First-principles data

Task: estimate the PBEsol ΔSCF on r2SCAN+rVV10 geometries result for a surface Mo atom (bonded to 10 Mo, and to C and In of the adsorbate; level with the adsorbate-free surface's top heavy atom) beside the adsorbed product of the step InMe3 → InMe2* + Me* on bare Mo(110) surface (coverage 0.89 per nm²) (remark: its lab check passed, but had no case like this; the product may have lower forms).
Answer: Mo 3d5/2 core-level binding energy relative to E_F (calibrated against one experimental peak) 227.70 eV and Mo 3d5/2 core-level shift with respect to the substrate line -0.19 eV

Q: What does scalar-relativistic CCSD(T) give for the isolated neutral Cd–Ir diatomic system (lowest electronic state found, relative to the separate atoms) (remark: not checked against measurements)?
A: The pair potential V(r) at r = 0.9 Å is 452.8 eV and the pair potential V(r) at r = 1 Å is 284.0 eV.

Q: What does scalar-relativistic MP2 give for the isolated neutral B–W diatomic system (lowest electronic state found, relative to the separate atoms) (remark: not checked against measurements)?
A: The pair potential V(r) at r = 0.15 Å is 10802.3 eV, the pair potential V(r) at r = 0.2 Å is 5943.1 eV, the pair potential V(r) at r = 0.25 Å is 3612.3 eV, the pair potential V(r) at r = 0.3 Å is 2356.7 eV, the pair potential V(r) at r = 0.35 Å is 1598.8 eV and the pair potential V(r) at r = 0.4 Å is 1110.9 eV.

Task: estimate the rev-vdW-DF2//r2SCAN+rVV10 result for CF2 adsorbed on hydroxylated wurtzite ZnO(10-10), with 3.0 terminal OH, 3.0 bridging OH and 3.0 H2O per nm² (coverage 0.75 per nm², intact) (remark: not checked against measurements; at best metastable, as a reacted form is lower in r2SCAN+rVV10; a bond of the surface opens).
Answer: adsorption energy, negative when adsorption is favourable -1.72 eV

Task: estimate the ωB97M-V//ωB97X-D3(BJ) result for the gas-phase dissociation BMe2(SiCl3) → BMe2 + SiCl3 (remark: not checked against measurements).
Answer: dissociation energy at 0 K 3.91 eV

Task: estimate the r2SCAN ΔSCF result for interstitial Ni in zinc-blende SiGe (F-43m) (an ordered alloy, charge 0, atom: Si with 1 Ni at 2.30 Å and 4 Ge at 2.39 to 2.46 Å, 2.3 Å from the defect) (remark: such values missed their lab check; one k-point can split like atoms by about 0.3 eV; the frozen core may make Si's shifts 10 to 20% too large).
Answer: Si 2p core-level shift (CLS) referenced to the ideal bulk crystal -0.05 eV, initial-state contribution to the Si 2p core-level shift relative to the perfect crystal -0.03 eV and screening contribution to the Si 2p binding-energy shift with respect to the pristine crystal -0.02 eV

Q: What does HSE06 at r2SCAN's lattice give for an O_i-O_i pair in alpha-alumina (R-3c) (charge 0, C2 symmetry, local vibrational mode: the 3rd highest of 4 found about its light atoms, mostly of atoms other than the defect's O and O) (remark: its lab check passed, but had no case like this; the structure may be metastable in r2SCAN)?
A: The harmonic wavenumber ν̃ is 930 cm⁻¹.

Task: estimate the RPBE//r2SCAN+rVV10 result for the reaction Co* + 4 CO(g) → Co(CO)4(g) at the added Co atom (originally bonded to 3 Co) on Co(0001) with an adatom (1.31 nm² cell) (remark: not checked against measurements).
Answer: overall reaction energy per atom removed -2.96 eV

Q: What does r²SCAN give for a F_O-C_Si pair in low quartz (silica) (charge +1)?
A: The Bader charge on a single O atom at 1.7 Å from the defect centre is -1.38 e, the mean Bader charge on 2 O atoms at 1.8 Å from the defect centre is -1.35 e, the Bader charge on a single Si atom at 2.7 Å from the defect centre is 3.24 e, the Bader charge on a single Si atom at 3.0 Å from the defect centre is 3.24 e, the mean Bader charge on 2 O atoms at 3.2 Å from the defect centre is -1.60 e and the Bader charge on a single Si atom at 3.2 Å from the defect centre is 3.23 e.

Q: What does LAK on r2SCAN geometries give for a Ga atom (neighbours O at 1.91, 1.92, 2.11 and 2.17 Å; H at 1.54 Å; nearest metal Ga at 2.83 Å; 1.54 Å from the defect) at an O vacancy holding one H (charge -1; as H on metal; the missing O was bonded to 3 Ga; nearest metals Ga at 1.4 Å, Ga at 1.6 Å, Ga at 2.2 Å, Ga at 3.4 Å and Zn at 3.4 Å) in amorphous gallium zinc oxide with an atomic Ga:Zn ratio of 2:1 (remark: such values missed their lab check; a learned potential made the glass; metals trap two of the electrons, and in HSE06 such forms are almost never as stable as charge +1; the sign means little, as η is near 1)?
A: The gallium-71 quadrupolar coupling C_Q is 39.9 MHz and the asymmetry η_Q of the quadrupole coupling tensor is 0.98.

Task: estimate the RPBE//r2SCAN+rVV10 result for the reaction Co(NMe3)2* + 2 Cl* → Co vacancy + CoCl2(NMe3)2(g) at a top Co atom (originally bonded to 5 Cl) on (10-14) CoCl2 (1.49 nm² cell) (remark: not checked against measurements).
Answer: desorption energy of the etching product -0.89 eV

Q: What does GGA-PBEsol give for magnesium-doped ZnO, hexagonal BN-like polymorph with planarity enforced, 41.7% cation-site doping (stress-free, one quasi-random Zn28Mg20O48 cell) (remark: not checked against measurements)?
A: The energy relative to the wurtzite phase is 37.1 meV per formula unit.